{"formula": "an O vacancy with added NH near the interface of amorphous HfO2 on amorphous In2O3", "case": "0.0 Å into the amorphous HfO2 from interface 1", "xc": "HSE06 hybrid DFT", "remark": "one site in one model; a lower structure may be missing; not checked against measurements", "binding energy (positive if bound) relative to a free NH radical (Fermi level at the CBM of amorphous In2O3) [eV]": 3.08}